First-principles data

- GaAs (space group F-43m), Se_As at the Ga-core Lomer edge dislocation, Burgers vector 1/2⟨110⟩, line along ⟨110⟩, glide plane (001), core structure: 5/7 ring, one defect per 16.0 Å of line: HSE06 on r2SCAN geometries (remark: the same calculation in r2SCAN missed its lab check in Si; includes the potential of a charged line, which depends on the cell; the crystal between the cell's cores is strongly sheared) binding energy to the dislocation (positive if they attract, charge +1) 0.86 eV
- Si (space group Fd-3m), Ga_i at the 90° Shockley partial, Burgers vector 1/6⟨112⟩, line along ⟨110⟩, glide plane (111), core structure: glide set, with the double-period reconstruction, one defect per 15.4 Å of line: HSE06 on r2SCAN geometries (remark: the same calculation in r2SCAN missed its lab check) binding energy to the dislocation (positive if they attract, Fermi level 0.09 eV above the valence band) 1.36 eV, binding energy to the dislocation (positive if they attract, Fermi level 0.97 eV above the valence band) 1.36 eV
- SiC (space group F-43m), Nb substituting for Si at the Si-core Lomer edge dislocation, Burgers vector 1/2⟨110⟩, line along ⟨110⟩, glide plane (001), core structure: 5/7 ring, one defect per 12.3 Å of line: dielectric-dependent r2SCAN hybrid on r2SCAN geometries (remark: the same calculation in r2SCAN missed its lab check in Si; the crystal between the cell's cores is strongly sheared) binding energy to the dislocation (positive if they attract, charge +1) 1.52 eV